Simulation summary

According to HSE06 ΔSCF on r2SCAN geometries, an In atom (with a share of the trapped electrons; neighbours O at 2.15, 2.15, 2.15 and 2.47 Å; nearest metal In at 2.75 Å; 2.03 Å from the defect) at an O vacancy (charge 0; the missing O was bonded to 2 In and 1 Ga; nearest metals In at 1.5 Å, In at 2.0 Å, Ga at 2.9 Å, Ga at 3.2 Å and In at 3.2 Å) in InGaZnO₄ (amorphous, low density, 5.53 g/cm³) (remark: not checked against measurements; a learned potential made the glass) has an In 3d binding energy relative to the average for indium in the defect-free film of -0.23 eV.